{"formula": "V_N near the SiO₂/GaN interface on the polar faces of GaN", "case": "3.9 Å into the GaN from interface 1 (Ga-face (0001) GaN against SiO₂), site bonded to 4 Ga", "xc": "HSE06 hybrid DFT", "remark": "one site in one model; this method missed its lab check", "trap energy ET − EV for the 0/-1 transition, with respect to the a-SiO₂ valence band [eV]": 3.97, "thermodynamic transition level (0/-1), energy below the conduction band minimum of amorphous SiO₂ [eV]": 3.50}
{"formula": "an O vacancy near the interface of SiO2 on the polar faces of 4H-SiC", "case": "2.5 Å into the amorphous SiO2 from interface 2, the C face, (000-1), of 4H-SiC against SiO2, at a site bonded to 2 Si", "xc": "HSE06 hybrid DFT", "remark": "one site in one model; one charge is only metastable; this method missed its lab check", "trap energy ET − EV for the 0/-1 transition, with respect to the a-SiO₂ valence band [eV]": 5.94, "thermodynamic transition level (0/-1), energy below the conduction band minimum of amorphous SiO₂ [eV]": 1.54, "Et − Ev (-1/-2), 4H-SiC [eV]": 4.10, "-1/-2 transition level below the CBM of 4H-SiC [eV]": -0.96, "trap energy ET − EV for the -1/-2 transition, with respect to the a-SiO₂ valence band [eV]": 6.35, "thermodynamic transition level (-1/-2), energy below the conduction band minimum of amorphous SiO₂ [eV]": 1.12}